Task: estimate the r2SCAN result for a near-interface Si vacancy bearing 4 H atoms in the Si3N4/Si(001) stack (1.2 Å into the Si from interface 1) (remark: one site in one model; includes a wider rearrangement of the stack; its rebonding leaves an atom further out short of a bond; not checked against measurements).
Answer: binding energy (positive if bound) relative to 4 separate atoms of interstitial H 8.5 Å into the Si (Fermi level at the VBM of Si) 5.84 eV